First-principles data

β-silicon nitride, Al substituting for Si complexed with a H interstitial | hybrid DFT (HSE06) (remark: shallow levels aren't counted) | maximum stable charge 0 e | minimum stable defect charge q -2 e
Zr4BN3 (Pm-3m, no. 221) | DFT (r2SCAN) | closest Zr–B contact distance 2.33 Å | closest Zr–N contact distance 2.33 Å
Mg2Pt3O8 (C2/m, no. 12), vacancy on the O sublattice, 4i site at (0.1, 0, 0.36) | r2SCAN with HSE06 band edges (remark: further charges may be stable) | zero-phonon line (ZPL) for hole capture at q = -1 2.19 eV | relaxation energy E_rel (hole capture, initial charge -1) 0.42 eV | mean phonon energy of the q → q + 1 hole-capture transition with q = -1 51 meV | HR factor S, lower limit (h⁺ capture, charge state -1) 8.3 | classical barrier for nonradiative hole capture in charge state -1 1.88 eV | PL peak position for radiative hole capture by the -1 charge state 1.77 eV
Li3BS3 (lithium orthothioborate) (Pnma, no. 62), vacancy on the Li sublattice, Wyckoff position 8d at (0.17, 0.51, 0.6), chemical potential limit that minimizes the defect formation energy | r2SCAN with HSE06 band edges (remark: further charges may be stable) | energy of defect formation with the Fermi level at the gap centre 0.18 eV
Föppl-structure lithium peroxide, Li_i migration, ion charge: 1, path: the easiest | HSE06 on a learned potential's paths | migration barrier Em 0.33 eV
Na4Pt3TiO8 (C2/m, no. 12), small electron polaron | DFT (r2SCAN) | trapping energy 0.26 eV | energy level below the conduction band minimum 0.92 eV | lattice distortion energy 0.66 eV
InCrO4F(20-1) surface (C2/m, no. 12), outermost layer O, subsurface F, from the bulk band edges | hybrid DFT (HSE06) | ionisation energy 9.17 eV
B20 manganese monogermanide(111) surface, outermost layer a half layer of Ge, subsurface 3 Mn | DFT (r2SCAN) | vacuum work function 4.18 eV